DFT results

crystal & space group & system & theory & remark & result \\
\hline
YZn2Ga2 & I4/mmm & La substituting for Y, 20% La & PBEsol & doubtful: differences from other cells or methods may come from unequal k-meshes, smearings or other settings & density of states within about 0.4 eV of the Fermi level 0.275 states/eV per atom \\
Hf$_{5}$Si$_{3}$ & P6$_{3}$/mcm, No. 193 & antimony dopant on a hafnium site (15-fold site), 1 out of 20 & r2SCAN+SOC & - & density of states within about 0.4 eV of the Fermi level 0.536 states/eV per atom \\
Cr23C6 & Fm-3m & Cd substituting for Cr (4-fold site), 1 in 23 & TPSS & - & density of states within about 0.4 eV of the Fermi level 0.885 states/eV per atom \\
CuSr$_{2}$ & C2/m, No. 12 & neutral oxygen interstitial defect, supercell of 36 atoms & SOGGA & - & density of states within about 0.4 eV of the Fermi level 0.765 states/eV per atom \\
AuCoIr$_{2}$La$_{6}$ & R3, No. 146 & - & PBEsol & - & density of states within about 0.4 eV of the Fermi level 0.800 states/eV per atom \\
Al$_{12}$W & Im$\bar{3}$, No. 204 & titanium dopant on an aluminum site, 2.08% Ti doping & WC & - & density of states within about 0.4 eV of the Fermi level 0.366 states/eV per atom \\
RuPdAs & F-43m & neutral As interstitial, 48-atom cell & HSE03 & - & density of states within about 0.4 eV of the Fermi level 0.312 states/eV per atom \\
Ta2VRu5 & Pbam & neutral Ta-on-V antisite, 32-atom cell & HSE06 & - & density of states within about 0.4 eV of the Fermi level 0.313 states/eV per atom \\
YScAuAg & F-43m & neutral Sc vacancy, 32-atom cell & PBEsol & - & density of states within about 0.4 eV of the Fermi level 0.785 states/eV per atom \\
PtFe$_{2}$ & Fd$\bar{3}$m, No. 227 & neutral iron antisite on the platinum site, supercell of 24 atoms & PBEsol & - & density of states within about 0.4 eV of the Fermi level 0.921 states/eV per atom; spin polarisation near the Fermi level -3.13 %; net spin moment of the cell 41 μB; largest spin moment on one atom 2.793 μB \\
La$_{2}$Te$_{5}$ & P2$_{1}$/m, No. 11 & phosphorus dopant on a tellurium site (site 5 of 5), 1 out of 20 & MVS & - & density of states within about 0.4 eV of the Fermi level 0.192 states/eV per atom \\
Al$_{3}$CuNi & P3m1, No. 156 & iron dopant on a nickel site, 25% Fe doping & HSE06 & - & density of states within about 0.4 eV of the Fermi level 0.190 states/eV per atom \\
monoclinic barium bismuthate & C2/m, No. 12 & manganese dopant on a bismuth site (site 1 of 2), 1 out of 6 & PBEsol & - & density of states within about 0.4 eV of the Fermi level 0.157 states/eV per atom; spin polarisation near the Fermi level 14.25 %; net spin moment of the cell 3.306 μB; largest spin moment on one atom 2.673 μB \\
RhCu2Zn5 & C2/m & - & HSE06 & - & density of states within about 0.4 eV of the Fermi level 0.229 states/eV per atom \\
Cr3Si-type Nb$_{3}$Si & - & lead dopant on a silicon site, 1 out of 16 & PBEsol & - & density of states within about 0.4 eV of the Fermi level 1.038 states/eV per atom \\
Mg3Zr2Ga3 & Pmmm & Cd substituting for Mg (site 1 of 3), 1 in 12 & r²SCAN & - & density of states within about 0.4 eV of the Fermi level 0.324 states/eV per atom \\